Computed values

PBEsol on HSE06 geometries predicts that an O vacancy with added H (charge +3; 1.8 Å into the amorphous InGaZnO4 from the interface; nearest its centre are H at 0.0 Å, O at 1.0 Å and O at 1.8 Å) in a stack of amorphous SiO2 on an amorphous InGaZnO4 substrate (remark: atoms' shifts narrowly missed their lab check; one small model of the interface; includes a wider rearrangement of the stack; atoms move off their sites; the passivant doesn't stay bonded at the defect) has an initial-state Zn 2p binding-energy shift caused by the defect (one atom 3.1 Å from the defect's centre, the lower in value of 2 sorts there) of 0.47 eV, an initial-state Zn 2p binding-energy shift caused by the defect (one atom 3.1 Å from the defect's centre, the higher in value of 2 sorts there) of 1.54 eV, an initial-state O 1s binding-energy shift caused by the defect (one atom 3.1 Å from the defect's centre) of 1.42 eV, an initial-state O 1s binding-energy shift caused by the defect (one atom 3.3 Å from the defect's centre, the 3rd highest in value of 3 sorts there) of 0.49 eV, an initial-state O 1s binding-energy shift caused by the defect (one atom 3.3 Å from the defect's centre, the 2nd highest in value of 3 sorts there) of 0.56 eV and an initial-state O 1s binding-energy shift caused by the defect (one atom 3.3 Å from the defect's centre, the highest in value of 3 sorts there) of 1.45 eV.